DFT results

We ran r²SCAN+DMFT at 600 K with a fixed double counting, paramagnetic on Fe$_{6}$Be$_{2}$H (Fm$\bar{3}$m, No. 225) (double counting: fixed, kelvin: 600) and found that its gap in the paramagnetic DMFT spectral function is 0.0 eV.